Simulation summary

## B diffusion along the coincidence interface of W(110) with N-terminated TiN(111), matched at 14:13 surface cells, rotated by 0.8°, TiN strained by 0.8% and -2.2%
GGA-PBEsol results
remark: the same calculation in r2SCAN missed its lab check; an idealized interface
energy barrier for interstitial boron migration parallel to [-111]: 2.73 eV
energy barrier for interstitial boron migration parallel to [1-12]: 2.73 eV

## B diffusion along the coincidence interface of Rh(111) with Ta-terminated WC-type TaN(0001), matched at 16:13 surface cells, rotated by 13.9°, TaN strained by 1.5% and 1.5%
r²SCAN results
remark: this method missed its lab check; an idealized interface
energy barrier for interstitial boron migration parallel to [-101]: 1.90 eV
energy barrier for interstitial boron migration parallel to [1-21]: 1.90 eV